Calculated properties

Task: estimate the RPBE-D3//r2SCAN+rVV10 result for SiHCl3 on mono-Cl-terminated Si(100)-(2×1), both dimer atoms carrying one Cl each (molecular adsorbate, areal density 0.85 nm⁻²) (remark: not checked against measurements).
Answer: adsorption energy (negative if bound) -0.24 eV

Q: What does rev-vdW-DF2 give for O2 coadsorbed with EtCp on Ir(111) (EtCp preadsorbed at 1.9 nm⁻²) (cell cross-section 1.61 nm^2) (remark: this method missed its lab check on clean surfaces)?
A: The adsorption energy E_ads (negative = bound) is -1.69 eV.

Q: What does RPBE-D3//r2SCAN+rVV10 give for EtCOOH adsorbed on bare Cu2O(111) (molecular adsorbate, areal density 0.81 nm⁻²)?
A: The adsorption energy (negative if bound) is -1.40 eV.

Task: estimate the rev-vdW-DF2 result for CF3COOH on Ru(0001) with one hcp-hollow O per four surface Ru atoms in a (2×2) arrangement (molecular adsorbate, areal density 0.99 nm⁻²) (remark: not checked against measurements).
Answer: adsorption energy (negative if bound) -1.10 eV

Q: What does rev-vdW-DF2 give for cyclic CH2CH2CH2CHCH adsorbed on the Ni(111) surface (remark: this method missed its lab check)?
A: The adsorption energy E_ads (negative = bound) is -1.13 eV and the ΔE_form (ref. CH4(g) and H2(g)) is 3.68 eV.

Task: estimate the ωB97M-V//r2SCAN+rVV10 result for OsO4-adsorbed α-cristobalite SiO2 (101) surface, 4.9 single silanol groups/nm² (molecular adsorbate, areal density 0.61 nm⁻²) (remark: the same calculation in r2SCAN+rVV10 missed its lab check).
Answer: adsorption energy (negative if bound) -0.42 eV

Q: What does rev-vdW-DF2//r2SCAN+rVV10 give for Al(NMe2)3 adsorbed on bare monoclinic HfO2(-111) (molecular adsorbate, areal density 0.76 nm⁻²) (remark: not checked against measurements; counts from the monomer, though the vapour can be largely dimers)?
A: The adsorption energy (negative if bound) is -3.69 eV.

Q: What does RPBE-D3//r2SCAN+rVV10 give for Hf(OMe)4 adsorbed on amorphous Si3N4 with 4.3 NH2 and 4.3 NH per nm² (molecular adsorbate, areal density 0.86 nm⁻²) (remark: not checked against measurements; one small patch, and a learned potential made the glass; counts from the monomer, though the vapour can be largely dimers; the surface is metastable, as it has a lower form)?
A: The adsorption energy (negative if bound) is -1.94 eV.

Q: What does RPBE//rev-vdW-DF2 give for CH2CHCHCH2/Rh(211) (remark: the same calculation in rev-vdW-DF2 missed its lab check)?
A: The adsorption energy E_ads (negative = bound) is -1.74 eV and the ΔE_form (ref. CH4(g) and H2(g)) is 3.33 eV.

Q: What does ωB97M-V//r2SCAN+rVV10 give for Al(iBu)3 adsorbed on hydroxylated α-Al2O3(0001), with 15.3 bridging OH per nm² (molecular adsorbate, areal density 0.73 nm⁻²) (remark: not checked against measurements)?
A: The adsorption energy (negative if bound) is -1.93 eV.

Q: What does HSE06-D3//r2SCAN+rVV10 give for Mo(CO)6 adsorbed on hydroxylated rutile SnO2(110), with 4.7 terminal OH and 4.7 bridging OH per nm² (coverage 0.78 per nm², intact) (remark: not checked against measurements; depends on the slab's thickness)?
A: The adsorption energy (negative if bound) is -0.54 eV.

Q: What does r2SCAN+rVV10//rev-vdW-DF2 give for CH3Br adsorbed on N/Ti-terminated TiN(100) (remark: the same calculation in rev-vdW-DF2 missed its lab check)?
A: The adsorption energy E_ads (negative = bound) is -0.58 eV and the energy of formation from CH4(g), HBr(g) and H2(g) is 0.27 eV.

Task: estimate the r2SCAN+rVV10 result for HCl adsorbed on bare 4H-SiC(11-20) (coverage 0.93 per nm², intact) (remark: this method missed its lab check; at best metastable, as a reacted form is lower in r2SCAN+rVV10).
Answer: adsorption energy (negative if bound) -0.51 eV

Q: What does RPBE//rev-vdW-DF2 give for CpH adsorbed on Mo(111) (remark: the same calculation in rev-vdW-DF2 missed its lab check)?
A: The adsorption energy E_ads (negative = bound) is -1.00 eV and the ΔE_form (ref. CH4(g) and H2(g)) is 5.50 eV.

Task: estimate the RPBE//rev-vdW-DF2 result for adsorbed SiH2I2 on Si-terminated NbSi2(10-12) (remark: the same calculation in rev-vdW-DF2 missed its lab check; an adsorbate has partly split; some starts fell apart, so it may be short-lived).
Answer: adsorption energy E_ads (negative = bound) -0.36 eV and energy of formation from HI(g), SiH4(g) and H2(g) -1.59 eV

Q: What does rev-vdW-DF2 give for Ni(acac)2 adsorbed on Ni/Si-terminated NiSi(111) (acac: acetylacetonate) (remark: this method missed its lab check; an adsorbed state has a lower form, perhaps behind a barrier)?
A: The adsorption energy E_ads (negative = bound) is -2.47 eV and the energy of formation from Ni(s), CH4(g), H2O(g) and H2(g) is 8.68 eV.